DFT-r2SCAN predicts that Cr2Re in No. 227 has a net magnetization of 0.00 μ_B/atom.